Crystal, Symmetry, Method, Remark, Net moment [μB/atom]
triclinic Al3GaO6, "P-1, no. 2", DFT-r2SCAN, -, 0.0
cubic FeNi7, "Fm-3m, no. 225", DFT-r2SCAN, -, 1.0
monoclinic O6Si2Sn, "C2/c, no. 15", DFT-r2SCAN, -, 0.0
orthorhombic KNbO6W, "Ima2, no. 46", r2SCAN+U, -, 0.0
tetragonal BaCu2Zn9, "I41/amd, no. 141", DFT-r2SCAN, -, 0.0
orthorhombic AgGaHgSe3, "C2221, no. 20", r2SCAN+rVV10, -, 0.0
LiCuO2, C2/m, r2SCAN+U+rVV10, -, 0.0
trigonal Hf5N4, "P-3m1, no. 164", DFT-r2SCAN, -, 0.0
monoclinic N6ZnZr4, "C2/m, no. 12", DFT-PBEsol, -, 0.0
TiGe2O6, P42/mnm, DFT-HSE06, -, 0.0
trigonal CaIn2Te3, "P-3m1, no. 164", r2SCAN+rVV10, -, 0.0
orthorhombic Pb2Se11, "P21212, no. 18", r2SCAN+rVV10, -, 0.0
orthorhombic BNa6O8P3, "Imm2, no. 44", r2SCAN+rVV10, -, 0.0
CaY2S3, C2/m, DFT-r2SCAN, -, 0.0
rhombohedral Li8Nb7O24Ta, "R3, no. 146", DFT-r2SCAN, -, 0.0
tetragonal Ba4O15Sn5Sr, "P4/mmm, no. 123", DFT-r2SCAN, -, 0.0
orthorhombic C6Na3S, "Immm, no. 71", DFT-PBEsol, -, 0.0
monoclinic BaLaO13Si3Y3, "P21, no. 4", DFT-r2SCAN, -, 0.0
monoclinic N3SrTaZn, "Cc, no. 9", DFT-HSE06, -, 0.0
Dy4PbSb3, Pm-3m, DFT-r2SCAN, 4f moments left out, 0.0
trigonal Al3LiS14Y6, "P3, no. 143", DFT-r2SCAN, -, 0.0
tetragonal NiO4Ta, "I41md, no. 109", r2SCAN+U, -, 0.2
KCa2CuV2O8, P-1, DFT-HSE06, -, 0.0
orthorhombic CdIn2N4Si, "Pmn21, no. 31", DFT-r2SCAN, -, 0.0
rhombohedral CoFeNbSnTeZr, "R3m, no. 160", r2SCAN+rVV10, -, 0.0
TiNbAl2, P4/mmm, DFT-PBEsol, -, 0.0
chalcopyrite BCuTe2, -, HSE06+D3, -, 0.0
triclinic GeO13Pb2Ta4, "P1, no. 1", DFT-r2SCAN, -, 0.0
Ag3Sn2Si3P6, I-43m, r2SCAN+rVV10, -, 0.0
Cs2BeGeTe4, Fddd, r2SCAN+rVV10, -, 0.0
tetragonal BrCl5O3Pd6, "I-4m2, no. 119", DFT-r2SCAN, -, 0.0
orthorhombic BaF6Te, "P212121, no. 19", r2SCAN+rVV10, -, 0.0